Computed values

* NdCrGeO5 in Pbam, temperature: 300: Boltzmann equation in PET-OMat, on a structure that the potential relaxed and DFT didn't (remark: without scattering by spins) phononic thermal conductivity κph parallel to the crystallographic b axis at 300 K from the BTE with a machine learning potential (MLP) 6.98 W/m·K, MLIP-based BTE lattice thermal conductivity along c at 300 K 6.97 W/m·K
* SrRu2O6 in P-31m: r2SCAN volume per atom 14 Å3/atom
* NdGdO3 in Pna2_1: r2SCAN minimum optical phonon frequency at q = 0 65 1/cm
* PrNiIn4 in Cmcm: r2SCAN modulus of elasticity in shear 35 GPa, elastic modulus 92 GPa
* CuAlGe2P4 in I-4: r2SCAN magnetization M 0.0 μ_B/atom
* PbSbSeSF in C2/m: HSE06+D3 static εr 46
* Ba6V4SeS15 in R3c, temperature: 300: Boltzmann equation in r²SCAN mean κ_lat at T = 300 K obtained by solving the phonon Boltzmann equation with r2SCAN force constants 0.29 W/m·K, lattice thermal conductivity along the least conductive direction at 300 K (BTE, r2SCAN) 0.29 W/m·K, highest-to-lowest directional ratio of lattice thermal conductivity κl at 300 K obtained by solving the BTE with r2SCAN force constants 1.01, average frequency-normalised phonon broadening at 300 K at the r2SCAN level 5.4 %, r2SCAN coherence fraction κC/(κP + κC) at 300 K 69 %
* Sc2O2Se in I4/mmm: HSEsol volume per atom 14 Å3/atom
* In2GaAlSiTe4 in P1: r2SCAN theoretical min. direct gap 1.56 eV
* SiB2S3 in Im-3: r2SCAN modulus of elasticity in shear 11 GPa, elastic modulus 29 GPa
* Pb8S11 in C2, temperature: 300, bands: hse06, carriers: holes, doping: 19: strained cells' levels (r²SCAN, without spin-orbit coupling) deformation potential constant for holes 2.9 eV
* NiGeO3 in C2/m: r²SCAN+U magnetization M 0.0 μ_B/atom